diamond (C), sodium substitutional (Na_{C}), charge -2, spin 1/2, about C3v symmetry, nucleus: C with 4 C at 1.47 to 1.56 Å and 1 Na at 2.46 Å, 1.47 Å from the atom with the most spin, mean of 3 alike; DD-PBE0 on HSE06 geometries; carbon-13 contact hyperfine coupling: -21.4 MHz; axial component b of the carbon-13 hyperfine tensor (A∥ = a + 2b): -1.07 MHz; atomic spin population (Voronoi partitioning): -0.004 electrons
β-SiC, platinum substitutional on silicon (Pt_{Si}), 3C polytype, charge -1, spin 3/2, about Td symmetry, nucleus: C with 4 Si at 1.87 to 1.90 Å, 4.77 Å from the atom with the most spin, mean of 12 alike; PBEsol on HSE06 geometries; carbon-13 contact hyperfine coupling: 8.07 MHz; axial component b of the carbon-13 hyperfine tensor (A∥ = a + 2b): 0.85 MHz; atomic spin population (Voronoi partitioning): 0.026 electrons